Simulation summary

AlB$_{3}$N$_{4}$ (P3m1, trigonal) by HSE06 => calculated min. direct gap 6.440 eV
NiP (Pbca), (010) surface, 6.9 Å film by WC => work function 5.19 eV
W3MoS8 (Pmm2), neutral W vacancy (site 3 of 3), 24-atom cell by HSE06 (remark: doubtful: the moment doesn't fit the electron count, so bands are partly filled on this k-mesh) => calculated ε(lowest unoccupied) − ε(highest occupied) 0.000 eV, M$_{tot}$ per cell 1.499 μB, largest on-site spin moment 0.186 μB
ordered Sr$_{0.5}$Ca$_{0.5}$ZrNb$_{2}$O$_{8}$ (C2, monoclinic) by LDA (remark: doubtful: it includes the strain energy of another functional's geometry) => ΔE$_{f}$ -3.41 eV atom⁻¹